Simulation summary

Calculations on Al<sub>2</sub>Nb<sub>2</sub>C<sub>3</sub> (C2/m, No. 12) with DFT-r2SCAN yield a ⟨d⟩ from the Al site to its 5 NNs of 2.149 angstrom.
Calculations on MnB2GeO6 (R-3) (spins ferromagnetic) with r2SCAN+rVV10 (remark: doubtful) yield a directional harmonic mean hole mass ⟨1/m<sub>h</sub>*⟩⁻¹ of 3.373 m₀.